| compound | case | method | remark | result |
|---|---|---|---|---|
| Ga-Zn-O in the amorphous phase (Ga:Zn at. ratio 2:1) | O atom (bonded to 2 Ga and 1 Zn at 1.87 to 2.00 Å), undefected host, quenched structure no. 5 | LAK on r²SCAN geometries | such values missed their lab check; a learned potential made the glass | quadrupole coupling C_Q of ¹⁷O 2.73 MHz |
| amorphous InGaZnO_x (In/Ga/Zn molar ratio 3/2/1) | O atom (bonded to 1 In, 1 Ga and 2 Zn at 1.91 to 2.22 Å), undefected host, quenched structure no. 4 | r²SCAN with semicore states | such values missed their lab check; a learned potential made the glass | quadrupole coupling C_Q of ¹⁷O 3.83 MHz |
| amorphous In-Ga-Zn oxide (In:Ga:Zn = 10:1:1) | O atom (bonded to 3 In; 3.26 Å from the defect) at an O vacancy holding one H (charge +1; as H on metal; the missing O was bonded to 1 In, 1 Ga and 1 Zn; nearest metals Ga at 1.8 Å, Zn at 2.0 Å, In at 2.2 Å, In at 3.3 Å and In at 3.7 Å) | r2SCAN | such values missed their lab check; a learned potential made the glass; the structure isn't a minimum in HSE06 | quadrupole coupling C_Q of ¹⁷O 2.37 MHz; field-gradient asymmetry η 0.81 |
| amorphous In-Zn oxide (In:Zn = 1:2) | O atom (bonded to 4 In; 2.50 Å from the defect) at interstitial H (charge -1; as H on metal; nearest metals Zn at 1.7 Å, Zn at 2.0 Å, In at 2.0 Å, In at 2.8 Å and Zn at 3.3 Å) | HSE06 on r²SCAN geometries | such values missed their lab check; a learned potential made the glass; it may ionize in a larger cell; usually not the lowest form at this charge | quadrupole coupling C_Q of ¹⁷O -1.47 MHz |
| amorphous In2O3 | O atom (of a hydroxyl; neighbours In at 2.27 Å (which has 5 O), In at 2.30 Å (4 O), In at 2.31 Å (5 O); H at 0.985 Å; 0.99 Å from the defect) at an O vacancy holding two H (charge +2; as one H on metal and a hydroxyl; the missing O was bonded to 3 In; nearest metals In at 2.2 Å, In at 2.3 Å, In at 2.4 Å, In at 3.2 Å and In at 3.2 Å) | HSE06 on r²SCAN geometries | such values missed their lab check; a learned potential made the glass | quadrupole coupling C_Q of ¹⁷O -5.23 MHz; field-gradient asymmetry η 0.30 |
| amorphous InGaZnO_x (In/Ga/Zn molar ratio 1/4/1) | O atom (bonded to 2 In and 2 Ga; 3.54 Å from the defect) at an O vacancy (charge +2; the missing O was bonded to 3 Ga; nearest metals Ga at 2.4 Å, Ga at 2.8 Å, Ga at 2.9 Å, Ga at 3.2 Å and Ga at 3.3 Å) | HSE06 on r²SCAN geometries | such values missed their lab check; a learned potential made the glass; includes a lasting rearrangement of the glass | quadrupole coupling C_Q of ¹⁷O 3.54 MHz |
| In-Ga-O in the amorphous phase (In:Ga at. ratio 3:1) | O atom (bonded to 3 In; 2.43 Å from the defect) at an O vacancy with one H 2.6 Å away (charge -1; as H on metal; the missing O was bonded to 3 In; the metals nearest to the vacant site are In at 1.6 Å, In at 2.2 Å, In at 2.5 Å, In at 2.8 Å and Ga at 3.0 Å) | HSE06 on r²SCAN geometries | such values missed their lab check; a learned potential made the glass; it may ionize in a larger cell; metals trap two of the electrons, and in HSE06 such forms are almost never as stable as charge +1 | quadrupole coupling C_Q of ¹⁷O 6.20 MHz |
| In-Zn-O in the amorphous phase (In:Zn at. ratio 1:1) | O atom (bonded to 1 In and 3 Zn; 3.93 Å from the defect) at interstitial H (charge -1; as a hydroxyl; nearest metals Zn at 2.5 Å, Zn at 2.5 Å, In at 2.6 Å, In at 2.9 Å and In at 3.1 Å) | LAK on r²SCAN geometries | such values missed their lab check; a learned potential made the glass; it may ionize in a larger cell; metals trap two of the electrons, and in HSE06 such forms are almost never as stable as charge +1; includes a lasting rearrangement of the glass | quadrupole coupling C_Q of ¹⁷O -0.58 MHz |
| In-Zn-O in the amorphous phase (In:Zn at. ratio 1:5) | O atom (bonded to 4 Zn; 2.87 Å from the defect) at an O vacancy (charge 0; the missing O was bonded to 4 Zn; nearest metals Zn at 1.6 Å, Zn at 1.8 Å, Zn at 1.8 Å, Zn at 2.2 Å and Zn at 2.7 Å) | HSE06 on r²SCAN geometries | such values missed their lab check; a learned potential made the glass; it may ionize in a larger cell | quadrupole coupling C_Q of ¹⁷O -2.45 MHz |
| amorphous In-Zn oxide (In:Zn = 5:1) | O atom (bonded to 3 In at 2.02 to 2.04 Å), defect-free, quenched sample 7 | r²SCAN with semicore states | such values missed their lab check; a learned potential made the glass | quadrupole coupling C_Q of ¹⁷O 5.73 MHz |
| amorphous InGaZnO_x (In/Ga/Zn molar ratio 1/2/1) | O atom (bonded to 1 In and 2 Ga; 3.30 Å from the defect) at an O vacancy with one H 3.5 Å away (charge -1; as H on metal; the missing O was bonded to 1 In and 2 Ga; the metals nearest to the vacant site are In at 1.5 Å, Ga at 1.7 Å, In at 2.6 Å, Ga at 2.9 Å and Ga at 3.2 Å) | LAK on r²SCAN geometries | such values missed their lab check; a learned potential made the glass; metals trap two of the electrons, and in HSE06 such forms are almost never as stable as charge +1 | quadrupole coupling C_Q of ¹⁷O 5.25 MHz |
| Ga-Zn-O in the amorphous phase (Ga:Zn at. ratio 1:5) | O atom (bonded to 4 Zn; 2.99 Å from the defect) at an O vacancy holding one H (charge -1; as H on metal; the missing O was bonded to 4 Zn; nearest metals Zn at 1.9 Å, Zn at 2.0 Å, Zn at 2.1 Å, Zn at 2.2 Å and Zn at 3.4 Å) | r2SCAN | such values missed their lab check; a learned potential made the glass; it may ionize in a larger cell; metals trap two of the electrons, and in HSE06 such forms are almost never as stable as charge +1 | quadrupole coupling C_Q of ¹⁷O 2.03 MHz; field-gradient asymmetry η 0.53 |
| amorphous InGaZnO_x (In/Ga/Zn molar ratio 2/3/1) | O atom (bonded to 1 In and 2 Ga; 2.63 Å from the defect) at an O vacancy (charge +2; the missing O was bonded to 2 In and 1 Ga; nearest metals In at 1.7 Å, Ga at 2.1 Å, In at 2.5 Å, Ga at 2.8 Å and Zn at 3.0 Å) | r2SCAN | such values missed their lab check; a learned potential made the glass; includes a lasting rearrangement of the glass | quadrupole coupling C_Q of ¹⁷O 5.62 MHz; field-gradient asymmetry η 0.51 |
| In-Ga-O in the amorphous phase (In:Ga at. ratio 1:2) | O atom (bonded to 2 In and 2 Ga; 3.91 Å from the defect) at interstitial H (charge -1; as a hydroxyl; nearest metals Ga at 2.4 Å, Ga at 2.5 Å, Ga at 2.7 Å, Ga at 2.8 Å and In at 3.2 Å) | r2SCAN | such values missed their lab check; a learned potential made the glass; it may ionize in a larger cell; metals trap two of the electrons, and in HSE06 such forms are almost never as stable as charge +1 | quadrupole coupling C_Q of ¹⁷O 2.58 MHz; field-gradient asymmetry η 0.15 |
| amorphous InGaZnO_x (In/Ga/Zn molar ratio 1/3/6) | O atom (bonded to 2 Ga and 1 Zn; 3.31 Å from the defect) at an O vacancy (charge 0; the missing O was bonded to 1 Ga and 3 Zn; nearest metals Zn at 1.5 Å, Ga at 2.2 Å, Zn at 2.4 Å, Zn at 2.6 Å and Ga at 3.1 Å) | HSE06 on r²SCAN geometries | such values missed their lab check; a learned potential made the glass; it may ionize in a larger cell | quadrupole coupling C_Q of ¹⁷O 3.07 MHz |
| In-Ga-O in the amorphous phase (In:Ga at. ratio 1:5) | O atom (bonded to 3 In and 1 Ga; 3.49 Å from the defect) at an O vacancy holding one H (charge -1; as H on metal; the missing O was bonded to 1 In and 2 Ga; nearest metals Ga at 1.7 Å, In at 1.9 Å, Ga at 2.1 Å, Ga at 3.1 Å and Ga at 3.6 Å) | LAK on r²SCAN geometries | such values missed their lab check; a learned potential made the glass; metals trap two of the electrons, and in HSE06 such forms are almost never as stable as charge +1 | quadrupole coupling C_Q of ¹⁷O 2.38 MHz |
| Ga-Zn-O in the amorphous phase (Ga:Zn at. ratio 1:1) | O atom (bonded to 2 Ga and 1 Zn; 3.05 Å from the defect) at an O vacancy (charge +2; the missing O was bonded to 1 Ga and 2 Zn; nearest metals Ga at 2.3 Å, Zn at 2.4 Å, Zn at 2.9 Å, Ga at 2.9 Å and Ga at 3.1 Å) | HSE06 on r²SCAN geometries | such values missed their lab check; a learned potential made the glass | quadrupole coupling C_Q of ¹⁷O 4.51 MHz |
| Ga-Zn-O in the amorphous phase (Ga:Zn at. ratio 5:1) | O atom (bonded to 3 Ga at 1.83 to 1.93 Å) (the higher in coupling of 2 such), undefected host, quenched structure no. 8 | LAK on r²SCAN geometries | such values missed their lab check; a learned potential made the glass | quadrupole coupling C_Q of ¹⁷O 5.26 MHz |
| In-Ga-O in the amorphous phase (In:Ga at. ratio 1:1) | O atom (neighbours Ga at 1.80 Å (which has 4 O), In at 2.07 Å (6 O), In at 2.20 Å (4 O); 2.87 Å from the defect) at an O vacancy with one H 2.6 Å away (charge -1; as H on metal; the missing O was bonded to 2 In and 1 Ga; the metals nearest to the vacant site are Ga at 1.6 Å, In at 1.9 Å, In at 2.0 Å, Ga at 3.6 Å and In at 3.7 Å) | r2SCAN | such values missed their lab check; a learned potential made the glass; metals trap two of the electrons, and in HSE06 such forms are almost never as stable as charge +1 | quadrupole coupling C_Q of ¹⁷O 5.22 MHz; field-gradient asymmetry η 0.70 |
| amorphous InGaZnO_x (In/Ga/Zn molar ratio 3/1/2) | O atom (bonded to 3 In and 1 Zn; 3.17 Å from the defect) at an O vacancy with one H 4.4 Å away (charge -1; as H on metal; the missing O was bonded to 3 In; the metals nearest to the vacant site are In at 1.5 Å, In at 2.2 Å, Ga at 2.5 Å, In at 2.7 Å and In at 3.5 Å) | HSE06 on r²SCAN geometries | such values missed their lab check; a learned potential made the glass; it may ionize in a larger cell; metals trap two of the electrons, and in HSE06 such forms are almost never as stable as charge +1; includes a lasting rearrangement of the glass | quadrupole coupling C_Q of ¹⁷O -1.99 MHz |
| Ga-Zn-O in the amorphous phase (Ga:Zn at. ratio 1:2) | O atom (bonded to 1 Ga and 2 Zn; to 1 Ga and 3 Zn without the defect; 2.89 Å from the defect) at an O vacancy (charge 0; the missing O was bonded to 1 Ga and 3 Zn; nearest metals Zn at 1.4 Å, Zn at 1.8 Å, Zn at 1.8 Å, Ga at 3.2 Å and Zn at 3.2 Å) | HSE06 on r²SCAN geometries | such values missed their lab check; a learned potential made the glass; includes a lasting rearrangement of the glass; the sign means little, as η is near 1 | quadrupole coupling C_Q of ¹⁷O -3.98 MHz |
| amorphous InGaZnO_x (In/Ga/Zn molar ratio 5/1/6) | O atom (bonded to 2 In and 4 Zn at 2.13 to 2.35 Å), undefected host, quenched structure no. 7 | r²SCAN with semicore states | such values missed their lab check; a learned potential made the glass | quadrupole coupling C_Q of ¹⁷O 2.09 MHz |
| amorphous In-Zn oxide (In:Zn = 2:1) | O atom (bonded to 2 In and 2 Zn at 1.95 to 2.42 Å), defect-free, quenched sample 3 | LAK on r²SCAN geometries | such values missed their lab check; a learned potential made the glass; the sign means little, as η is near 1 | quadrupole coupling C_Q of ¹⁷O 1.59 MHz |
| amorphous InGaZnO_x (In/Ga/Zn molar ratio 4/1/1) | O atom (bonded to 2 In and 2 Zn; 3.68 Å from the defect) at an O vacancy with one H 3.6 Å away (charge -1; as H on metal; the missing O was bonded to 2 In, 1 Ga and 1 Zn; the metals nearest to the vacant site are Zn at 1.8 Å, In at 1.8 Å, Zn at 2.5 Å, In at 2.7 Å and In at 3.5 Å) | r2SCAN | such values missed their lab check; a learned potential made the glass; it may ionize in a larger cell; metals trap two of the electrons, and in HSE06 such forms are almost never as stable as charge +1 | quadrupole coupling C_Q of ¹⁷O 1.92 MHz; field-gradient asymmetry η 0.40 |